HfMoGe [Pnma, No. 62], relaxed using the r2SCAN functional, b the shortest axis and c the longest | LAK + Boltzmann transport with a constant mean free path (remark: not checked against measurements) | three-axis-averaged transverse orbital Δρ/ρ(0) at Bℓ = 100 T nm (ℓ the mean free path) 2.8 % | three-axis-averaged transverse orbital Δρ/ρ(0) at Bℓ = 1000 T nm (ℓ the mean free path) 75 % | three-axis-averaged longitudinal orbital magnetoresistance at Bλ = 100 T·nm 1.1 % | three-axis-averaged longitudinal orbital magnetoresistance at Bλ = 1000 T·nm 21 %